First-principles data

Within PBEsol, a neutral O interstitial (O_i) in NaH [I4/mmm, No. 139] (32-atom supercell at +1% (001) epitaxial strain) is found to have a calculated max. energy gap near EF of 3.506 eV and a calculated occupied-unoccupied gap of 3.506 eV.